Computed values

crystal	symmetry	case	functional	result	experimental value
zinc-blende ZnS	F-43m	-2.4% uniaxial deformation along [110]	GW (G0W0 from PBE)	calculated band gap 3.1 eV	unstrained ZnS (β, F-43m): band gap = 3.6 eV (0 K)
Ni<sub>3</sub>Au	Pmmm	-	PET-OMat-S (machine-learned potential)	bulk modulus 179 GPa	-